{"formula": "Ge2ZrTiO8", "sg": "P2", "case": "-1.5% biaxial strain in the (001) plane", "xc": "r²SCAN", "electron effective mass [m_0]": 1.60}
{"formula": "VSeTe", "case": "2D slab", "xc": "GGA-PBE", "maximum site-projected spin moment [μ_B]": 1.062}
{"formula": "Ti3C2Si", "sg": "P63/mmc, no. 194", "case": "uniaxial strain ∥ [1-100]: +1%, transverse dimensions constant", "xc": "GGA-PBEsol", "density of states N(E) averaged over approximately EF ± 0.4 eV [states/eV per atom]": 0.304, "E_strained − E_unstrained [meV per atom]": 1.319, "applied uniaxial stress (σ > 0 for tension) [GPa]": 3.834}
{"formula": "SnSTe", "sg": "R3m, no. 160", "xc": "LDA", "mean atomic volume [Å^3/atom]": 25.1}